* 4H-SiC (P63mc) with B on 6.25% of the C sites (3.0×10²¹ cm⁻³), periodic array of neutral dopants, site beside 4 Si (quasi-cubic), at the undoped r2SCAN lattice, site symmetry 3m, no spin-orbit coupling: TASK on r2SCAN geometries (remark: not checked against measurements; another form is close in energy, and other methods may prefer it; its carriers are neither clearly free nor bound) magnetic moment per dopant atom 0.52 Bohr magnetons, B magnetic moment 0.13 Bohr magnetons, magnetic moment on the ligands of B 0.08 Bohr magnetons
* SnO2 (P42/mnm) with Nb on 6.25% of the Sn sites (1.7×10²¹ cm⁻³), periodic array of neutral dopants, at the undoped r2SCAN lattice, no spin-orbit coupling: r²SCAN (remark: not checked against measurements; dopant states pin the Fermi level, so the carrier count is an estimate) magnetic moment per dopant atom 0.77 Bohr magnetons, Nb magnetic moment 0.57 Bohr magnetons, magnetic moment on the ligands of Nb -0.05 Bohr magnetons
* heavily doped InGaZnO₄ (R3m) in which 1.4×10²¹ tungsten atoms per cm³ replace 11.1% of the indium atoms, gallium and zinc occupying different crystal layers, neutral dopant superlattice, r2SCAN cell parameters of the undoped host, site symmetry m (Cs), SOC excluded: HSE06 on r2SCAN geometries (remark: not checked against measurements; dopant states pin the Fermi level, so the carrier count is an estimate) magnetic moment per dopant atom 3 Bohr magnetons, W magnetic moment 2.24 Bohr magnetons, magnetic moment on the ligands of W -0.02 Bohr magnetons